Computed values

DFT-r2SCAN predicts that CaZnIn5 (P4/mmm) has a width of the hyperbolic region of 0.00 eV and a mean imaginary part of the interband dielectric function from 800 to 2500 nm of 48.
r2SCAN+rVV10 predicts that PuSe2I2 (P-1) has a mean Bader basin volume V_Bader of Pu of 20.1 Å3, a mean Bader basin volume V_Bader of Se of 31.6 Å3 and a mean Bader basin volume V_Bader of I of 45.5 Å3.
r2SCAN+rVV10 predicts that C14H10CuO4 (P2_1/c, No. 14) has a principal EFG component Vzz at the Cu site of -5.64 ×10²¹ V/m², a ηQ(Cu) of 0.95, an absolute value of the nuclear quadrupole coupling constant of copper of 30.0 MHz and a highest pure quadrupole resonance frequency of copper of 17.1 MHz.
r2SCAN+rVV10 gives C2H8NO6P (P2_1/c, No. 14) an energy above the convex hull of 79 meV/atom, a crystal binding energy relative to isolated atoms of 4.39 eV per atom and a ρ of 1.77 g cm⁻³.
DFT-r2SCAN gives HfPd4Zn3 (Pmma, No. 51) a DOS at EF of 0.28 per eV per atom.
DFT-r2SCAN gives the 193Ir Mössbauer parameters of Y2Ir12P7 (P-3, No. 147) a ⟨δ⟩ relative to Ir metal of -0.85 mm/s.
r2SCAN+rVV10 predicts that Pt2SeS3 (C2/m, No. 12) has a hole effective mass mh* at 17° from [001] of 0.93 m_e, a b-axis hole effective mass of 1.5 m_e and a m* of holes at 17° from the normal to (100) of 3.1 m_e.
DFT-r2SCAN gives LaMg6In2 (P4/mmm, No. 123) a La 5d PDOS at EF (states/eV/La atom) of 0.90, a La 4f PDOS at EF (states/eV/La atom) of 0.094, an In 5s PDOS at EF (states/eV/In atom) of 0.056 and an In 5p PDOS at EF (states/eV/In atom) of 0.35.
r2SCAN+rVV10 gives gallium dibromide (GaBr2) (Pnna, No. 52) an energy separation ΔE to the next valence band of 0.00 eV.
DFT-r2SCAN predicts that Pb(PF6)Br (P1, No. 1) has a mean Bader basin volume V_Bader of Pb of 25.1 Å3, a mean Bader basin volume V_Bader of P of 2.2 Å3, a mean Bader basin volume V_Bader of Br of 38.6 Å3 and a mean Bader basin volume V_Bader of F of 14.2 Å3.
DFT-HSE06 gives CsBrF6 (R-3) a calculated bandgap energy of 5.26 eV.
DFT-r2SCAN predicts that Th3AlC3 (P4/mmm, No. 123) has an imaginary part of the interband dielectric function at 3 eV of 8.9 and an imaginary part of the interband dielectric function at 5 eV of 7.8.
DFT-r2SCAN predicts that Ru2VGe (P4/mmm, No. 123) has a distance between the nearest ruthenium and germanium atoms of 2.59 Å and a distance between the nearest ruthenium and vanadium atoms of 2.59 Å.
DFT-r2SCAN predicts that LaMg2Zn3 (P6/mmm, No. 191) has a La 5d PDOS at EF (states/eV/La atom) of 0.97, a La 4f PDOS at EF (states/eV/La atom) of 0.11 and a Zn 3d PDOS at EF (states/eV/Zn atom) of 0.006.
DFT-r2SCAN gives Ca2NiCu (P2_1/m, No. 11) an average partial charge on calcium by Bader partitioning of 1.29 e, an average partial charge on nickel by Bader partitioning of -1.39 e and an average partial charge on copper by Bader partitioning of -1.19 e.
DFT-r2SCAN gives Cu2NiGe (I4/mmm, No. 139) an imaginary part of the interband dielectric function at 3 eV of 8.4 and an imaginary part of the interband dielectric function at 5 eV of 8.9.
DFT-r2SCAN predicts that Ti2Ta6W (P-3m1, No. 164) has an imaginary part of the interband dielectric function at 0.5 eV of 148, an imaginary part of the interband dielectric function at 0.75 eV of 93, an imaginary part of the interband dielectric function at 1 eV of 42, an imaginary part of the interband dielectric function at 1.25 eV of 22, an imaginary part of the interband dielectric function at 1.5 eV of 15 and an imaginary part of the interband dielectric function at 2 eV of 11.
DFT-HSE06 gives KNiAsO4·H2O (Pmn2_1, No. 31) a maximum magnitude of the atomic-sphere moment μ(Ni) of 1.72 Bohr magnetons.
DFT-r2SCAN predicts that Zr5NiZn4 (P4/mmm, No. 123) has a distance between the nearest zirconium and nickel atoms of 2.80 Å and a distance between the nearest zirconium and zinc atoms of 2.87 Å.
r2SCAN+rVV10 predicts that Cd3Ga2Te6 (C2, No. 5) has an average partial charge on cadmium by Bader partitioning of 0.57 e, an average partial charge on gallium by Bader partitioning of 0.71 e and an average partial charge on tellurium by Bader partitioning of -0.52 e.
DFT-HSE06 gives Ba3Bi2FeO9 (P-3m1, No. 164) a calculated bandgap energy of 0.00 eV.
DFT-r2SCAN gives Mg3ZnSn2 (Ibam) a principal EFG component Vzz at the Zn site of 1.79 ×10²¹ V/m², a ηQ(Zn) of 0.15, an absolute value of the nuclear quadrupole coupling constant of zinc of 5.29 MHz, a highest pure quadrupole resonance frequency of zinc of 1.58 MHz, a principal EFG component Vzz at the Sn site of -7.34 ×10²¹ V/m² and a ηQ(Sn) of 0.52.
DFT-r2SCAN predicts that ZrIn3 (I4/mmm, No. 139) has a principal EFG component Vzz at the Zr site of -0.42 ×10²¹ V/m², a ηQ(Zr) of 0.00, an absolute value of the nuclear quadrupole coupling constant of zirconium of 1.79 MHz and a highest pure quadrupole resonance frequency of zirconium of 0.536 MHz.
DFT-r2SCAN predicts that Ba6PdAg5 (Cmmm, No. 65) has a n(Ba 5p) per atom summed over filled states of 6.0, a DOS-weighted average of E − EF over occupied Ba 5p states of -14.36 eV, a n(Pd 4d) per atom summed over filled states of 9.7, a DOS-weighted average of E − EF over occupied Pd 4d states of -2.54 eV, a n(Ag 4d) per atom summed over filled states of 9.9 and a DOS-weighted average of E − EF over occupied Ag 4d states of -4.96 eV.